First-principles data

ZnMgCd2Cl8, nanosheet by revPBE+D3 (remark: doubtful: it includes the strain energy of another functional's geometry) -> mixing energy relative to isostructural CdZnCl4 and CdMgCl4 sheets 0.796 meV/atom